crystal & space group & system & theory & WF [eV] \\
\hline
Ac2NTe(100) surface & P4/nmm & - & DFT (PBEsol) & 2.59 \\
Ti5Si3N(0001) surface & P6_3/mcm & - & r2SCAN meta-GGA & 3.33 \\
Ti6TaRu7 & R-3 & (3-2-12) surface & r2SCAN meta-GGA & 4.59 \\
Mn5Si3(11-22) surface & P6_3/mcm & - & r2SCAN meta-GGA & 4.27 \\
B2 LaZn(110) surface & - & - & r2SCAN meta-GGA & 2.90 \\
SbTe2(01-11) surface & P-3m1 & - & r²SCAN+D4 & 4.76 \\
Y2Ir3Al9(100) surface & Cmcm & - & r2SCAN meta-GGA & 4.22 \\
Zn2Ti3Nb2N4(0001) surface & R-3m & - & r2SCAN meta-GGA & 4.28 \\